First-principles data

compound; symmetry; method; remark; N(E) within ~0.4 eV of E_F [states/eV per atom]; near-E_F spin polarization [%]
Cs2MgTiBr6; P-3m1; optB88-vdW; doubtful; 0.347; 100